Computed values

gaseous CoCl2(NH2Me) by PBE0-D3(BJ) -> d_min(Co-Cl), central atom to ligand 2.142 Å, longest Co-Cl bond length, centre to ligand 2.155 Å, central-atom-to-ligand Co-N distance 2.063 Å, q_IAO of the central Co 1.18 e, Bader charge of the central Co atom 1.17 e
gaseous CoCl2(OH2) by PBE0-D3(BJ) -> d_min(Co-Cl), central atom to ligand 2.130 Å, longest Co-Cl bond length, centre to ligand 2.148 Å, central-atom-to-ligand Co-O distance 2.068 Å, q_IAO of the central Co 1.22 e, Bader charge of the central Co atom 1.22 e